[r²SCAN] NdZnIn(10-12) slab (P63/mmc): work function = 3.44 eV
[r²SCAN] HfCuSiAs(103) slab (P4/nmm): work function = 4.33 eV
[r²SCAN] MnFeCo2 (P4/mmm), (111) surface: work function = 4.72 eV
[r²SCAN] half-Heusler MgAuSn(110) slab: work function = 4.37 eV
[r²SCAN] HfTiAl(01-12) slab (P-3m1): work function = 4.16 eV
[r²SCAN] KCd4As3(0001) slab (R-3m): work function = 1.52 eV
[r²SCAN] Cu13Ge2(511) slab (C2/m): work function = 4.82 eV
[r²SCAN+rVV10] Hf4CN3(01-15) slab (R-3m): work function = 3.19 eV
[r²SCAN+rVV10] Y3Zr2Sb3(0001) slab (P63/mcm): work function = 3.06 eV
[r²SCAN+rVV10] Sc5Sb4Te (Immm), (105) surface: work function = 3.95 eV
[r²SCAN] Zr7Pt10(101) slab (Cmce): work function = 4.16 eV
[r²SCAN] HoNiGa4(100) slab (Cmcm), no spin: work function = 4.25 eV